Within r2SCAN, Fe8Al (space group I4/mmm) is found to have an atomic volume of 11.9 Å³ per atom. Within GAM, LiNO2 (space group Imm2) is found to have a ΔE_f of -0.82 eV atom⁻¹. Experiment gives LiNO2 (phase not stated) a formation enthalpy of -372.4 kJ/mol (298 K). Within HSE06, CuAl2-type FeGe2 (remark: doubtful; without LO-TO splitting) is found to have an ω_max(Γ) of 274 cm⁻¹. ZrTiPt (space group P4/nmm) was studied in PBEsol, where its electronic DOS in a window of about ±0.2 eV centered on the Fermi energy equals 0.621 states/eV per atom. NbNiGe (space group F-43m) (on the lattice of NbNiSn) was studied in r2SCAN, where its magnetic moment equals 0.00 μ_B/atom. Within LDA, half-Heusler LuNiSb (space group F-43m) is found to have a ΔE_f of -0.95 eV atom⁻¹. La3In2 (space group I4/mmm) was studied in PBEsol (remark: without LO-TO splitting), where its ω_max(Γ) equals 112 cm⁻¹. Within AM05, MgVO3 (space group Cmcm) (remark: doubtful: it includes the strain energy of another functional's geometry) is found to have a ΔE_f of -2.55 eV atom⁻¹. ZnAlSbS (space group R3m) was studied in r2SCAN, where its atomic volume equals 24.7 Å³ per atom. MgCd3Hg2Te6 (space group P3m1) (+3.6% uniaxial strain along [1-100]) was studied in PBEsol, where its energy relative to the unstrained structure equals 5.252 meV/atom and its applied uniaxial stress (σ > 0 for tension) equals 1.384 GPa. Within HSE06, CdHfZn (space group I4mm) is found to have an elastic stiffness constant C13 of 64.01 GPa, an elastic stiffness constant C33 of 123.8 GPa, an elastic stiffness constant C44 of 64.23 GPa, a polycrystalline Poisson's ratio ν (Hill average) of 0.279, a longitudinal wave velocity of the polycrystalline aggregate of 3.785 km/s and an aggregate shear-wave velocity V_S of 2.096 km/s. Within PET-OMAD-S (machine-learned potential), Pt2CuAl (space group P4/mmm) is found to have a ΔE_f of -0.71 eV atom⁻¹. MgTiAu4 (space group Cmmm) was studied in r2SCAN, where its lowest q = 0 optical phonon frequency ν_opt (minus sign if imaginary) equals 34.56 cm⁻¹. Within PBEsol, Na2LiInBr2Cl4 (space group P1) is found to have a theoretical bandgap energy of 3.37 eV. Y2AlInO6 (space group Cm) (under biaxial strain of -3% in the (100) plane) was studied in PBEsol (remark: without LO-TO splitting), where its ω_max(Γ) equals 769 cm⁻¹. Within HSE06, In3GaP3Sb (space group Cm) is found to have a theoretical min. direct gap of 0.317 eV and a hole effective mass (harmonic mean over directions) of 0.131 m_0.